compound & symmetry & system & theory & length of lattice vector a [angstrom] & cell parameter along the c axis [angstrom] & average nearest-neighbor distance at the 6-coordinate dopant site [angstrom] & lattice volume change on a per-atom basis [%] \\
\hline
NRe$_2$ & P6$_3$/mmc & O-on-N substitution, 1 in 8 & DFT (PBEsol) & 2.826 & 9.924 & 2.249 & 0.877 \\